Crystal & Symmetry & Theory & Mean atomic volume [Å^3/atom] \\
\hline
SrCuSb & P4/nmm & DFT (LDA) & 24 \\